[r2SCAN+D3(BJ)] Sb2Se2Te in R3m, Bi substituting for Te, 14.3% Bi: calculated widest gap near the Fermi level = 0.449 eV, calculated gap between filled and empty levels = 0.000 eV
[DFT-PBE] rhombohedral Ge₃N₈Si₃ in #166, Ga replacing Si, 1 in every 6 substituted: calculated widest gap near the Fermi level = 2.296 eV, calculated gap between filled and empty levels = 0.000 eV
[DFT-PBEsol] tetragonal AlGa₆InN₈ in #111: calculated widest gap near the Fermi level = 1.417 eV, calculated gap between filled and empty levels = 1.417 eV
[DFT-r2SCAN] BiSbSe₂Te, nanosheet: calculated widest gap near the Fermi level = 1.138 eV, calculated gap between filled and empty levels = 1.138 eV
[rev-vdW-DF2] Al2PAs in P-4m2: calculated widest gap near the Fermi level = 1.379 eV, calculated gap between filled and empty levels = 1.379 eV
[PBE0@PBE] alpha-silver gallium oxide, S replacing O, 1 in every 14 substituted: calculated widest gap near the Fermi level = 2.571 eV, calculated gap between filled and empty levels = 2.571 eV [lab value: undoped AgGaO2 (α, delafossite, R-3m): band gap 2.38 eV]
[B3LYP] tetragonal BO₄Sb in #141 (remark: doubtful): calculated widest gap near the Fermi level = 3.691 eV
[HSE06@PBE] orthorhombic F₄MgZn in #65, biaxial ε∥ = -2% on (001) ≡ {001}_tet: calculated widest gap near the Fermi level = 7.256 eV, calculated gap between filled and empty levels = 7.256 eV